At the scalar-relativistic r2SCAN level, an isolated pair of neutral Tc and Rh atoms (lowest electronic state found, spin-unrestricted) (remark: spin-contaminated, so the true ground state's may differ) shows an excess of α over β electrons at an interatomic distance of 0.45 Å of 2, an excess of α over β electrons at an interatomic distance of 0.7 Å of 4, an excess of α over β electrons at an interatomic distance of 1.4 Å of 0.00, an excess of α over β electrons at an interatomic distance of 1.5 Å of 0.00, an excess of α over β electrons at an interatomic distance of 1.6 Å of 0.00 and an excess of α over β electrons at an interatomic distance of 2 Å of 4. According to scalar-relativistic r2SCAN, a pair of neutral Li and Be atoms in vacuum (lowest electronic state found, spin-unrestricted) has an excess of α over β electrons at an interatomic distance of 0.05 Å of 3, an excess of α over β electrons at an interatomic distance of 0.07 Å of 3, an excess of α over β electrons at an interatomic distance of 0.1 Å of 3, an excess of α over β electrons at an interatomic distance of 0.125 Å of 1, an excess of α over β electrons at an interatomic distance of 0.15 Å of 1 and an excess of α over β electrons at an interatomic distance of 0.2 Å of 1. At the scalar-relativistic PBE0 level, a pair of neutral Y and In atoms in vacuum (lowest electronic state found, spin-unrestricted) (remark: unlike r2SCAN's) shows an excess of α over β electrons at an interatomic distance of 1.1 Å of 4 and an excess of α over β electrons at an interatomic distance of 1.4 Å of 0.00. According to scalar-relativistic r2SCAN, a pair of neutral Si and Co atoms in vacuum (lowest electronic state found, spin-unrestricted) (remark: spin-contaminated, so the true ground state's may differ) has an excess of α over β electrons at an interatomic distance of 1.8 Å of 1 and an excess of α over β electrons at an interatomic distance of 2 Å of 1. According to scalar-relativistic Hartree-Fock, an isolated pair of neutral Na and Co atoms (lowest electronic state found, spin-unrestricted) (remark: unlike r2SCAN's) has an excess of α over β electrons at an interatomic distance of 0.3 Å of 2, an excess of α over β electrons at an interatomic distance of 1.2 Å of 2, an excess of α over β electrons at an interatomic distance of 2 Å of 4 and an excess of α over β electrons at an interatomic distance of 2.2 Å of 4. At the scalar-relativistic CCSD(T) level, a pair of neutral Ca and La atoms in vacuum (lowest electronic state found, spin-unrestricted) (remark: less sure, as one determinant describes the pair poorly; unlike r2SCAN's) shows an excess of α over β electrons at an interatomic distance of 2.2 Å of 1 and an excess of α over β electrons at an interatomic distance of 2.4 Å of 1. According to scalar-relativistic r2SCAN, a pair of neutral Xe and Ta atoms in vacuum (lowest electronic state found, spin-unrestricted) has an excess of α over β electrons at an interatomic distance of 1.6 Å of 3, an excess of α over β electrons at an interatomic distance of 1.8 Å of 5, an excess of α over β electrons at an interatomic distance of 2 Å of 5, an excess of α over β electrons at an interatomic distance of 2.2 Å of 5, an excess of α over β electrons at an interatomic distance of 2.4 Å of 5 and an excess of α over β electrons at an interatomic distance of 2.6 Å of 5. According to scalar-relativistic r2SCAN, an isolated pair of neutral Cr and La atoms (lowest electronic state found, spin-unrestricted) has an excess of α over β electrons at an interatomic distance of 0.3 Å of 1, an excess of α over β electrons at an interatomic distance of 0.35 Å of 1, an excess of α over β electrons at an interatomic distance of 0.45 Å of 1, an excess of α over β electrons at an interatomic distance of 0.5 Å of 1, an excess of α over β electrons at an interatomic distance of 0.6 Å of 1 and an excess of α over β electrons at an interatomic distance of 0.7 Å of 1. At the scalar-relativistic r2SCAN level, a pair of neutral Na and Pb atoms in vacuum (lowest electronic state found, spin-unrestricted) shows an excess of α over β electrons at an interatomic distance of 2 Å of 3, an excess of α over β electrons at an interatomic distance of 2.2 Å of 3, an excess of α over β electrons at an interatomic distance of 2.4 Å of 3 and an excess of α over β electrons at an interatomic distance of 2.6 Å of 3. According to scalar-relativistic MP2, a pair of neutral Co and Tl atoms in vacuum (lowest electronic state found, spin-unrestricted) (remark: less sure, as one determinant describes the pair poorly; unlike r2SCAN's) has an excess of α over β electrons at an interatomic distance of 1.4 Å of 2. At the scalar-relativistic r2SCAN level, a pair of neutral Be and Sc atoms in vacuum (lowest electronic state found, spin-unrestricted) shows an excess of α over β electrons at an interatomic distance of 1.3 Å of 1, an excess of α over β electrons at an interatomic distance of 1.4 Å of 1, an excess of α over β electrons at an interatomic distance of 1.5 Å of 1, an excess of α over β electrons at an interatomic distance of 1.6 Å of 3, an excess of α over β electrons at an interatomic distance of 1.8 Å of 3 and an excess of α over β electrons at an interatomic distance of 2 Å of 3. At the scalar-relativistic r2SCAN level, an isolated pair of neutral Mg and Sb atoms (lowest electronic state found, spin-unrestricted) shows an excess of α over β electrons at an interatomic distance of 0.2 Å of 1, an excess of α over β electrons at an interatomic distance of 0.25 Å of 1, an excess of α over β electrons at an interatomic distance of 0.3 Å of 3, an excess of α over β electrons at an interatomic distance of 0.35 Å of 1, an excess of α over β electrons at an interatomic distance of 0.45 Å of 1 and an excess of α over β electrons at an interatomic distance of 0.5 Å of 1. According to scalar-relativistic r2SCAN, a pair of neutral Ne and Al atoms in vacuum (lowest electronic state found, spin-unrestricted) has an excess of α over β electrons at an interatomic distance of 0.4 Å of 1, an excess of α over β electrons at an interatomic distance of 0.45 Å of 1, an excess of α over β electrons at an interatomic distance of 0.5 Å of 1, an excess of α over β electrons at an interatomic distance of 0.6 Å of 1, an excess of α over β electrons at an interatomic distance of 0.7 Å of 1 and an excess of α over β electrons at an interatomic distance of 0.8 Å of 1. At the scalar-relativistic r2SCAN level, an isolated pair of neutral Kr and Cs atoms (lowest electronic state found, spin-unrestricted) shows an excess of α over β electrons at an interatomic distance of 3.75 Å of 1. At the scalar-relativistic r2SCAN level, an isolated pair of neutral Ar and Cr atoms (lowest electronic state found, spin-unrestricted) shows an excess of α over β electrons at an interatomic distance of 3 Å of 6. According to scalar-relativistic r2SCAN, a pair of neutral H and Pb atoms in vacuum (lowest electronic state found, spin-unrestricted) has an excess of α over β electrons at an interatomic distance of 1.3 Å of 1, an excess of α over β electrons at an interatomic distance of 1.4 Å of 1 and an excess of α over β electrons at an interatomic distance of 1.5 Å of 1. According to scalar-relativistic r2SCAN, a pair of neutral N and Zr atoms in vacuum (lowest electronic state found, spin-unrestricted) has an excess of α over β electrons at an interatomic distance of 0.45 Å of 3, an excess of α over β electrons at an interatomic distance of 0.5 Å of 3, an excess of α over β electrons at an interatomic distance of 0.6 Å of 3, an excess of α over β electrons at an interatomic distance of 0.7 Å of 3, an excess of α over β electrons at an interatomic distance of 0.8 Å of 3 and an excess of α over β electrons at an interatomic distance of 0.9 Å of 1. According to scalar-relativistic LDA, a pair of neutral Si and Hf atoms in vacuum (lowest electronic state found, spin-unrestricted) (remark: unlike r2SCAN's) has an excess of α over β electrons at an interatomic distance of 0.5 Å of 2, an excess of α over β electrons at an interatomic distance of 1.3 Å of 0.00 and an excess of α over β electrons at an interatomic distance of 1.6 Å of 0.00. According to scalar-relativistic Hartree-Fock, an isolated pair of neutral Cd atoms (lowest electronic state found, spin-unrestricted) (remark: unlike r2SCAN's) has an excess of α over β electrons at an interatomic distance of 0.4 Å of 4, an excess of α over β electrons at an interatomic distance of 0.45 Å of 2, an excess of α over β electrons at an interatomic distance of 0.6 Å of 2, an excess of α over β electrons at an interatomic distance of 1.6 Å of 2 and an excess of α over β electrons at an interatomic distance of 1.8 Å of 2. According to scalar-relativistic r2SCAN, an isolated pair of neutral Ru and Ag atoms (lowest electronic state found, spin-unrestricted) has an excess of α over β electrons at an interatomic distance of 1 Å of 3, an excess of α over β electrons at an interatomic distance of 1.1 Å of 3, an excess of α over β electrons at an interatomic distance of 1.2 Å of 3, an excess of α over β electrons at an interatomic distance of 1.3 Å of 3, an excess of α over β electrons at an interatomic distance of 1.4 Å of 3 and an excess of α over β electrons at an interatomic distance of 1.5 Å of 3. At the scalar-relativistic r2SCAN level, an isolated pair of neutral Zr and Ru atoms (lowest electronic state found, spin-unrestricted) (remark: spin-contaminated, so the true ground state's may differ) shows an excess of α over β electrons at an interatomic distance of 0.4 Å of 2, an excess of α over β electrons at an interatomic distance of 0.8 Å of 0.00, an excess of α over β electrons at an interatomic distance of 1.3 Å of 0.00, an excess of α over β electrons at an interatomic distance of 1.4 Å of 0.00, an excess of α over β electrons at an interatomic distance of 1.5 Å of 0.00 and an excess of α over β electrons at an interatomic distance of 1.6 Å of 0.00. At the scalar-relativistic ωB97M-V level, a pair of neutral Nb and Lu atoms in vacuum (lowest electronic state found, spin-unrestricted) (remark: unlike r2SCAN's) shows an excess of α over β electrons at an interatomic distance of 1.4 Å of 2, an excess of α over β electrons at an interatomic distance of 1.5 Å of 2, an excess of α over β electrons at an interatomic distance of 1.6 Å of 2 and an excess of α over β electrons at an interatomic distance of 1.8 Å of 2. According to scalar-relativistic LDA, a pair of neutral Br and Ba atoms in vacuum (lowest electronic state found, spin-unrestricted) (remark: unlike r2SCAN's) has an excess of α over β electrons at an interatomic distance of 1.4 Å of 1. At the scalar-relativistic MP2 level, a pair of neutral Xe and Pb atoms in vacuum (lowest electronic state found, spin-unrestricted) (remark: unlike r2SCAN's) shows an excess of α over β electrons at an interatomic distance of 0.6 Å of 2 and an excess of α over β electrons at an interatomic distance of 0.7 Å of 2.